Simulation summary

SiH2Cl2* dissociation to SiH2Cl* + Cl* on the (111) face of Si-terminated CoSi2 carrying 1.3 ⁱPr-amd per nm², 1.49 nm² cell, iPr-amd: N,N'-diisopropylacetamidinate | rev-vdW-DF2 (remark: not checked against measurements) | reaction energy (each species adsorbed separately): -0.91 eV